compound & case & functional & remark & Ti-O distance at the transition state (a bond that the reaction forms) [Å] & Cl-Ti distance at the transition state (a bond that the reaction forms) [Å] & Ti-Cl distance at the transition state (a bond that the reaction breaks) [Å] & lower bound on the transition state's imaginary frequency [cm-1] \\
\hline
amorphous TiO$_2$ with 4.1 OH per 100 Å² of surface & reaction TiCl4 → TiCl3* + Cl*, surface cell area 1.46 nm² & r2SCAN+rVV10 & one patch of a glass that a learned potential made & 1.92 & 2.29 & 3.08 & 56 \\